DFT results

Within MACE-MPA-0 (machine-learned potential), an O(S) center (3-fold site) in potassium strontium zinc sulfide (K2SrZn2S4) in C2/m, monoclinic (1 in 24) is found to have a substitution energy of -0.8 eV.